According to r²SCAN, SrRhAgGe (P4/nmm, no. 129) has a Sr 4d projected DOS at the Fermi level (states/eV per Sr atom) of 0.56, a Rh 4d projected DOS at the Fermi level (states/eV per Rh atom) of 0.31, an Ag 4d projected DOS at the Fermi level (states/eV per Ag atom) of 0.031, a Ge 4s projected DOS at the Fermi level (states/eV per Ge atom) of 0.040 and a Ge 4p projected DOS at the Fermi level (states/eV per Ge atom) of 0.32.
According to r²SCAN+U, Sr2MnO3F (P4/nmm, no. 129) has an electron effective mass m_n* (density of states) of 2.8 mₑ, an effective DOS N_c (T = 300 K) of 1.2e+20 cm⁻³, a separation between the lowest conduction band and the next one of the same spin of 0.00 eV, a hole effective mass of 7.9 mₑ, a valence band DOS mass of 8.9 mₑ and a N_V (300 K) of 6.6e+20 cm⁻³.
At the r²SCAN level, KSr2OsO5 (Immm, no. 71) shows an electric field gradient (EFG) V_zz at potassium nuclei of 2.94 ×10²¹ V/m², an EFG asymmetry (K) of 0.07, an unsigned quadrupole coupling constant (QCC) of K of 4.28 MHz, a highest nuclear quadrupole resonance frequency of potassium of 2.14 MHz, an electric field gradient (EFG) V_zz at strontium nuclei of 4.64 ×10²¹ V/m² and an EFG asymmetry (Sr) of 0.51.
At the r²SCAN level, Pd5Si (C2/m, no. 12) shows a ρλ along the worst axis of 15.3 ×10⁻¹⁶ Ω m².
According to r²SCAN shifted to the HSE06 gap, MoTe2O7 (P2_1/c, no. 14) has a refractive index (589 nm, 37° from c) of 2.15, a refractive index along the b axis at 589 nm of 2.23 and a refractive index at 589 nm for light polarized at 43° to a of 2.26.
According to r²SCAN+rVV10, Li2TcBr6 (R-3, no. 148) has an E_hull of 0.0 meV atom⁻¹, an E_coh of 3.21 eV/atom and a density ρ of 4.33 g/cm³.
According to r²SCAN+U, CoGa(BO3)2 (R-3) has an energy separation ΔE to the next valence band of 0.28 eV.
At the r²SCAN level, CrMnIr4Ga2 (P4/mmm, no. 123) shows a mean Cr Bader volume of 8.9 Å^3, a mean Mn Bader volume of 9.2 Å^3, a mean Ir Bader volume of 18.1 Å^3 and a mean Ga Bader volume of 10.0 Å^3.